Simulation summary

We ran DFT-LDA on a 2D sheet of MoWReS5Se (remark: doubtful: it includes the strain energy of another functional's geometry) and found that its mixing energy relative to isostructural Mo2ReS5Se and W2ReS5Se sheets is 4.408 meV atom⁻¹.